Computed values

With vdW-DF3-opt2, we obtain for tetragonal CaHfPt$_2$Sn [#119] a V/N of 21.7 A^3/atom. With PET-MAD-S 1.6 (machine-learned potential), we obtain for orthorhombic Nb$_5$Sc [#65] a bulk modulus K of 118 GPa. With LDA, we obtain for hexagonal Al$_3$Ge$_2$RhY$_3$ [#189] (remark: doubtful: it includes the strain energy of another functional's geometry) a formation energy from the elements of -0.95 eV atom⁻¹. Calculations on rhombohedral CGeSi$_6$ [#160] (+0.8% uniaxial deformation along [1-100]) with r2SCAN yield a DOS within ~0.2 eV of E$_F$ of 0.037 states/eV per atom, a strain energy per atom of 0.593 meV/atom and an axial stress under uniaxial loading (tensile positive) of 1.308 GPa. Calculations on orthorhombic ordered Sc$_{0.8}$In$_{0.2}$N [#71] with OFR2 yield a conduction-band effective mass of 0.31 mₑ. Calculations on orthorhombic FeMnNb$_4$Ta$_4$ [#65] (ε = +2.4% along [010], all other strain components zero) with vdW-DF-cx yield a DOS within ~0.2 eV of E$_F$ of 0.796 states/eV per atom. Calculations on trigonal AgBr$_6$NaPt [#149] with r2SCAN+rVV10 yield a formation energy from the elements of -0.85 eV atom⁻¹. Calculations on rhombohedral NPdTi$_2$ [#166] with LDA yield a formation energy from the elements of -1.40 eV atom⁻¹.